Crystal; Case; Functional; Remark; Result
Cl-covered W(110) (5.3 Cl atoms per nm² on the terrace); etch step *WOCl + *Cl → WOCl2(g) (the W is an adatom, and takes Cl from the terrace), cell area 1.13 nm²; RPBE//r²SCAN+rVV10; not checked against measurements; "reaction energy excluding product desorption 0.46 eV; reaction energy to the adsorbed product in its lowest form found 0.04 eV"
dissociation of adsorbed cyclo[C(CH2CH3)(SiH2)CHCHCHCH] into adsorbed EtCp and SiH2 on the Ru/Si-terminated (110) surface of CsCl-type RuSi; -; r²SCAN+rVV10//rev-vdW-DF2; not checked against measurements; ΔE_rxn (species adsorbed separately) 0.39 eV
the reaction Al(CH3CH(CH3)O)(N(CH3)2)2* → Al(CH3CH(CH3)O)(N(CH3)2)* + N(CH3)2* on Al-terminated Al3Ti(110); -; r²SCAN+rVV10//rev-vdW-DF2; this method puts whole depositions too far uphill; ΔE_rxn (species adsorbed separately) -0.01 eV
reaction Ni(Me-amd)* → Ni* + Me-amd* on Ni(111); Me-amd: N,N'-dimethylacetamidinate; rev-vdW-DF2; this method puts whole depositions too far uphill; ΔE_rxn (species adsorbed separately) 0.19 eV
CH3CH2CH(a) → CH3CH2C(a) + H(a) on Al3Sc(111)-Al/Sc; -; rev-vdW-DF2; not checked against measurements; ΔE_rxn (species adsorbed separately) 0.55 eV
otherwise hydrogen-covered silicon (001)-(2×1) surface; "reaction SiH3* + H* → SiH2* + H2(g) (elimination from an adsorbed fragment; the group's H leaves with the other site's H) at the two atoms of one dimer (Ge-SiH3 and Ge-H), surface supercell of 2.36 nm²"; r²SCAN+rVV10; "not checked against measurements; a structure isn't fully relaxed; the path's product lies well above the lowest"; "surface reaction energy excluding product desorption 2.33 eV; E_des of the gaseous product 0.02 eV"
otherwise clean Ge(001)-2x1, the first atom's dimer partner being one P atom; reaction H* + H* → H2(g) (recombinative desorption) at neighbouring atoms of two dimers in one row (Ge-H and Ge-H), surface supercell of 2.56 nm²; HSE06-D3(BJ)//r²SCAN+rVV10; "not checked against measurements; its electronic state is in doubt"; "net reaction energy to the desorbed, separated products 1.41 eV; E_des of the gaseous product 0.04 eV"
amorphous HfO2 surface bearing 6.7 OH groups per nm²; "reaction [C4H10N]* + HfCl4 → Cl* + [C4H10N]HfCl3 at a full inhibitor layer of butylamine (bound by BuNH2 + OH* → C4H10N* + H2O; 4.2 per nm²), less one molecule per cell,, supercell area of 1.19 nm²"; HSE06-D3(BJ)//r²SCAN+rVV10; "not checked against measurements; one patch of a glass that a learned potential made"; energy of the separated products relative to the separated reactants -0.29 eV
dissociation of adsorbed CH2NH2 into adsorbed CHNH2 and H on Ru(10-11); -; rev-vdW-DF2; not checked against measurements; ΔE_rxn (species adsorbed separately) -0.35 eV
Pt(111) with 3.7 Cl per nm² on its terrace; etch step *PtCl3 + *Cl → PtCl4(g) (the Pt is an adatom, and takes Cl from the terrace), 1.07 nm² cell; rev-vdW-DF2//r²SCAN+rVV10; "not checked against measurements; its electronic state is in doubt; the open-shell product is less sure"; "energy change of reaction through to fully separated products 4.08 eV; desorption energy (E_des) of the gas-phase product 4.02 eV; negative of the adsorption energy of the gaseous product in its most stable adsorbed form found 4.19 eV"
dissociation of adsorbed CH3N(CH3)CHO into adsorbed CH3N(CH)CH3 and O on Cu(111); -; r²SCAN+rVV10//rev-vdW-DF2; not checked against measurements; ΔE_rxn (species adsorbed separately) 1.13 eV
the reaction Rh(acac)(CO)2* → Rh(CO)2* + acac* on Al/Rh-terminated RhAl(110); acac: acetylacetonate; RPBE//rev-vdW-DF2; this method puts whole depositions too far uphill; ΔE_rxn (species adsorbed separately) -0.79 eV
reaction Rh(acac)(CO)2* → Rh(CH3C(O)CHC(CH2)O)(CO)2* + H* on Rh(211); acac: acetylacetonate; rev-vdW-DF2; this method puts whole depositions too far uphill; ΔE_rxn (species adsorbed separately) -0.28 eV
elementary reaction Ta(CH3)2(NH2)Cl2* + H* → Ta(CH3)(NH2)Cl2* + CH4* on ε-TaN(10-11) with N termination; -; RPBE//rev-vdW-DF2; this method puts whole depositions too far uphill; ΔE_rxn (species adsorbed separately) -0.16 eV
scission of surface-bound CH3C into surface-bound CH3 and a carbon adatom on Ir(211); -; optB88-vdW//rev-vdW-DF2; not checked against measurements; ΔE_rxn (species adsorbed separately) 0.35 eV
H atom transfer from adsorbed SiHCl2 to the Si-terminated Mo3Si(110) surface, leaving SiCl2*; -; RPBE//rev-vdW-DF2; not checked against measurements; ΔE_rxn (species adsorbed separately) 0.36 eV
amorphous Si3N4 with surface densities of 4.3 NH2 and 4.3 NH per nm²; "reaction N-H* + MoCl5 → N-MoCl4* + HCl at a full inhibitor layer of pivalic acid (bound by tBuCOOH + NH2* → C5H9O2* + NH3; 3.4 per nm²), less one molecule per cell,, supercell area of 1.16 nm²"; optB88-vdW//r²SCAN+rVV10; "not checked against measurements; its edge-sharing tetrahedra may be unusually reactive; one patch of a glass that a learned potential made; the slab has a lower form"; energy of the separated products relative to the separated reactants -0.10 eV
amorphous AlN; reaction Al-N + H2 → Al-H + H-N of one molecule with one Al-N bond, at one 1.79 Å bond picked for a low product, with the attacked Al bonded to 4 N, and the leaving N to 3 Al at angles of 107° and 136° to the bond; r²SCAN on r²SCAN+rVV10 geometries; "the same calculation in r2SCAN+rVV10 missed its lab check on reaction energies; a learned potential made the glass; other bonds change too; the search is unsure in glasses with a metal; the attacked bond doesn't fully break"; ΔrE relative to the infinitely separated molecule and glass, negative if exoergic -0.87 eV
bare Mo(110); "reaction SiH2* → SiH* + H* (further dissociation; following SiH4 → SiH3* + H* and then SiH3* → SiH2* + H*; the grafted Si is bonded to four Mo of the surface), 1.12 nm² cell"; r²SCAN+rVV10; not checked against measurements; "energy of reaction -0.19 eV; ΔEr (product at best site found) -0.44 eV"
amorphous SiO2 surface bearing 4.1 OH groups per nm²; "reaction Ru(tmm)(CO)3 → Ru(tmm)(CO)2* + CO (Ru(tmm)(CO)3 = tricarbonyl(trimethylenemethane)ruthenium) at a full inhibitor layer of benzotriazole (bound by benzotriazole + OH* → C6H4N3* + H2O; 2.1 per nm²), supercell area of 1.45 nm²"; r²SCAN+rVV10; "not checked against measurements; one patch of a glass that a learned potential made; the slab has a lower form"; "ΔE_rxn (separated reactants → adsorbed products) 1.01 eV; energy of the separated products relative to the separated reactants 1.23 eV"
the reaction Ni(Me-amd)2* → Ni(Me-amd)* + Me-amd* on Ni/Si-terminated NiSi(111); Me-amd: N,N'-dimethylacetamidinate; optB88-vdW//rev-vdW-DF2; this method puts whole depositions too far uphill; ΔE_rxn (species adsorbed separately) -1.16 eV
amorphous WO3 with 4.1 OH per nm² (a model of tungsten's native oxide); "reaction [C4H9S]* + MoO2Cl2 → Cl* + [C4H9S]MoO2Cl at a full inhibitor layer of butanethiol (bound by BuSH + OH* → C4H9S* + H2O; 4.1 per nm²), 1.46 nm² cell"; r²SCAN+rVV10; "not checked against measurements; one patch of a glass that a learned potential made"; ΔE_rxn (separated reactants → adsorbed products) -0.47 eV
surface reaction Al(acac)(CH3)(ads) → Al(CH3)(ads) + acac(ads) on IrAl(110) with Al/Ir termination; acac: acetylacetonate; RPBE//rev-vdW-DF2; this method puts whole depositions too far uphill; ΔE_rxn (species adsorbed separately) 0.57 eV
reaction Mo(NH2)* → Mo* + NH2* on Mo/N-terminated β-Mo2N(001); -; optB88-vdW//rev-vdW-DF2; this method puts whole depositions too far uphill; ΔE_rxn (species adsorbed separately) 0.42 eV
α-AlF3(01-12) with an added AlF3 monomer; "ligand transfer F* + AlCl(CH3)2 → CH3* + AlFCl(CH3), which hands CH3 to the added Al atom (originally bonded to 5 F; already with 2 CH3 in place of as many F), cell area 1.92 nm²"; RPBE//r²SCAN+rVV10; "not checked against measurements; other bonds change too"; "net reaction energy including product desorption, relative to the separated reactants 0.20 eV; final-state energy before desorption, relative to the separated reactants -0.41 eV; desorption energy (E_des) of the gas-phase product 0.61 eV"
surface reaction Ti(NH2)I2(ads) + H(ads) → Ti(NH2)I(ads) + HI(ads) on N/Ti-terminated TiN(100); -; optB88-vdW//rev-vdW-DF2; this method puts whole depositions too far uphill; ΔE_rxn (species adsorbed separately) 1.89 eV
2×1-reconstructed Si(001) with rebonded SB steps, otherwise H-terminated; "reaction Si2H5* + H* → SiH2* + SiH4(g) (elimination from an adsorbed fragment; the group's SiH3 leaves with the other site's H) at two neighbouring rebonded atoms at a step's foot (Si-Si2H5 and Si-H), surface supercell of 4.73 nm²"; rev-vdW-DF2//r²SCAN+rVV10; not checked against measurements; "net reaction energy to the desorbed, separated products 1.17 eV; surface reaction energy excluding product desorption 0.93 eV; E_des of the gaseous product 0.24 eV"
cyclo[CCCHCHCH]* → CCHCHCHC* on the Al/Co-terminated (110) surface of CoAl; -; RPBE//rev-vdW-DF2; not checked against measurements; ΔE_rxn (species adsorbed separately) -1.21 eV
Al(CH3)Br2 dissociation into AlBr2 and CH3 on the Al-terminated (110) surface of γ-TiAl; -; optB88-vdW//rev-vdW-DF2; this method puts whole depositions too far uphill; ΔE_rxn (species adsorbed separately) 0.26 eV
reaction CpH* → (Cp)* + H* on Si-terminated IrSi(011) (axes b < a < c); -; rev-vdW-DF2; not checked against measurements; ΔE_rxn (species adsorbed separately) 0.41 eV
hydroxylated monoclinic ZrO2(-111), with 4.5 bridging OH per nm²; "reaction C4H9S* + H2 → BuSH + H* at a full inhibitor layer of butanethiol (bound by BuSH + OH* → C4H9S* + H2O; 3.0 per nm²), 1.33 nm² cell"; HSE06-D3(BJ)//r²SCAN+rVV10; "r2SCAN+rVV10 missed its lab check on layers' densities and losses; the reference surface relaxed to a lower form; the surface rearranged as it relaxed"; "ΔE_rxn (separated reactants → adsorbed products) 0.74 eV; energy of the separated products relative to the separated reactants 2.06 eV; product desorption energy 1.32 eV"
SiOₓ (amorphous, x = 1.75, cell formula Si40O70); reaction Si-O + H2O → Si-OH + H-O of one molecule with one Si-O bond, attack at the Si of one SiO4 unit, 1.62 Å bond taken as typical, leaving O shared by 2 Si with a bridging angle of 125°; rev-vdW-DF2 on r²SCAN+rVV10 geometries; "the same calculation in r2SCAN+rVV10 missed its lab check on reaction energies; the glass is a bond-switching model"; ΔrE relative to the infinitely separated molecule and glass, negative if exoergic 0.74 eV